DFT results

Compound & Space group & System & Method & Remark & Result & observed \\
\hline
ordered In$_{0.5}$Ga$_{0.5}$P$_{0.25}$As$_{0.75}$ & P3m1 & neutral V$_{In}$ (next to 4 As), 32-atom cell, chemical potentials of the pure elements & PBEsol+D3(BJ) & doubtful: it includes the strain energy of another functional's geometry & formation energy 2.9 eV & - \\
SnHg$_3$Se$_4$ & I$\bar{4}$2m & - & WC & - & formation energy -0.2 eV/atom & - \\
TiTaGe & I4/mmm & - & PET-OMat-S (machine-learned potential) & - & formation energy -0.5 eV/atom & - \\
Ag$_4$BiSb & F$\bar{4}$3m & neutral N$_{i}$, 24-site supercell & PBEsol & - & density of states within about 0.4 eV of the Fermi level 0.348 states/eV per atom & - \\
La$_3$IrPt$_2$ & C2/m & Ag$_{Pt}$ (site 2 of 2), 1 out of 12 & rev-vdW-DF2 & - & density of states within about 0.4 eV of the Fermi level 0.603 states/eV per atom & - \\
LaYOs$_4$ & F$\bar{4}$3m & Lu$_{Y}$, 1 out of 4 & HSE06 & - & substitution energy 0.0 eV & - \\
Ba$_2$Cu$_6$P$_3$ & P$\bar{6}$2m & La$_{Ba}$, 1 out of 6 & mBEEF & - & density of states within about 0.4 eV of the Fermi level 0.218 states/eV per atom & - \\
Pt2Te & P63/mmc & (0001) surface, 8.7 Å film & HISS & - & calculated band gap 0.0 eV & - \\
TiNi$_3$Si$_8$ & R$\bar{3}$m & - & PBEsol & - & elastic constant C33 243.8 GPa; elastic constant C44 65.67 GPa; Poisson's ratio (Hill average) 0.328 & - \\
Ti$_3$Nb$_{13}$ & Amm2 & Sn$_{Nb}$ (site 3 of 7), 1 out of 26 & r2SCAN & - & lattice constant a 6.600 Å; lattice constant b 9.366 Å; lattice constant c 9.271 Å; mean distance from the doped site to its 8 nearest neighbours 2.920 Å; change in volume per atom 0.356 % & - \\
Cs4RbNaAs2 & Amm2 & - & PBEsol & - & density 3.954 g/cm³; mean distance to the nearest neighbour 3.553 Å; mean distance from Na to its 3 nearest neighbours 3.341 Å & - \\
CsMg$_2$Cd$_2$As$_3$ & Pmmm & Al$_{Cd}$, 1 out of 8 & r2SCAN & - & lattice constant a 4.421 Å; lattice constant b 4.583 Å; lattice constant c 10.82 Å; mean distance from the doped site to its 4 nearest neighbours 2.533 Å; change in volume per atom -0.384 % & - \\
TiTaAl & - & thin (10$\bar{1}$0)-oriented layer, roughly 8 Å in thickness, outermost Al sites occupied by Cd & PBEsol & - & work function 3.8 eV & - \\
ordered Ag$_2$Te$_{0.5}$Se$_{2.5}$ & I4/m & (110)-oriented surface, 12.3 Å thick film & optB88-vdW & - & density of states within about 0.2 eV of the Fermi level 0.511 states/eV per atom & - \\
MgRh$_3$In$_2$ & P$\bar{3}$m1 & - & MVS & - & calculated band gap 0.0 eV & - \\
V4AuAlC2 & P-6m2 & - & PBEsol & - & bulk modulus 201 GPa & - \\
ordered Cd$_{0.2}$Hg$_{0.8}$S$_{0.2}$Se$_{0.8}$ & I$\bar{4}$m2 & (100)-oriented surface, 4.3 Å thick film & LDA & - & electron affinity 4.4 eV & - \\
ordered In$_{0.6}$Ga$_{0.4}$P & Cm & - & r2SCAN & - & lattice constant a 13.38 Å; lattice constant b 4.035 Å; lattice constant c 9.923 Å & - \\
MgNi4As2 & P42/mnm & (001) surface, 5.5 Å film & r2SCAN+rVV10 & - & density of states within about 0.2 eV of the Fermi level 0.825 states/eV per atom & - \\
CaAu$_6$Ge$_2$ & P4/mmm & neutral Ca$_{i}$, 36-atom cell, chemical potentials of the pure elements & LDA & doubtful: it includes the strain energy of another functional's geometry & formation energy -0.8 eV & - \\
NaBa$_2$Ta$_3$O$_9$ & P$\bar{3}$m1 & neutral Ba$_{i}$, 30-atom cell, chemical potentials of the pure elements & SevenNet-0 (machine-learned potential) & - & formation energy 10.1 eV & - \\
LaRuIn & P$\bar{6}$2m & (10$\bar{1}$0)-oriented surface, 12.9 Å thick film & vdW-DF-cx & - & work function 2.2 eV & - \\
TiRuPtAl & P4mm & - & HSE06 & doubtful: it includes the strain energy of another functional's geometry & formation energy -1.1 eV/atom & - \\
beta-ZnMoO$_4$ & - & Au$_{Mo}$, 1 out of 4 & HSE06 & - & calculated widest gap near the Fermi level 1.662 eV; calculated gap between filled and empty levels 0.581 eV; net spin moment of the cell 1 μB; largest spin moment on one atom 0.370 μB & undoped ZnMoO4 (wolframite, P2/c): band gap = 3.22 eV \\